* SrGe₂S₃ in P3̄m1, No. 164: DFT (PBEsol) C13 47.63 GPa, C33 107.5 GPa, C44 59.13 GPa, Hill-averaged Poisson ratio 0.237, polycrystalline longitudinal sound velocity 5.346 km/s, S-wave velocity of the polycrystalline material 3.140 km/s